r2SCAN+rVV10 gives La4GaTeS2 (space group P2/m) a states at the Fermi level of 0.53 per eV per atom.
r2SCAN predicts that Ti2IrPt (space group P4/mmm) has a states at the Fermi level of 0.75 per eV per atom.
r2SCAN gives LaNbSn3 (space group P6_3/mmc) a states at the Fermi level of 0.33 per eV per atom.
r2SCAN predicts that Zr3Al2O (space group P4_132) has a states at the Fermi level of 0.30 per eV per atom.
r2SCAN predicts that Sr4Rh2Ga3 (space group C2/m) has a states at the Fermi level of 0.55 per eV per atom.
r2SCAN gives HfNbB3 (space group Cmcm) a states at the Fermi level of 0.14 per eV per atom.
r2SCAN+rVV10 predicts that BaTiSe2S (space group P4/mmm) has a states at the Fermi level of 0.21 per eV per atom.
r2SCAN gives Cu6ZnGa2 (space group C2/m) a states at the Fermi level of 0.26 per eV per atom.
r2SCAN predicts that Zr5CuSn3 (space group P6_3/mcm) has a states at the Fermi level of 0.75 per eV per atom.
r2SCAN predicts that Ca2Ni3PtP4 (space group P-4m2) has a states at the Fermi level of 0.49 per eV per atom.
r2SCAN+rVV10 predicts that Ba10Bi4O3 (space group I4/mmm) has a states at the Fermi level of 0.44 per eV per atom.
r2SCAN gives Sc2Cr3Si4 (space group P41212) a states at the Fermi level of 0.20 per eV per atom.
r2SCAN gives YTa2Fe2 (space group I4/mmm) a states at the Fermi level of 0.46 per eV per atom.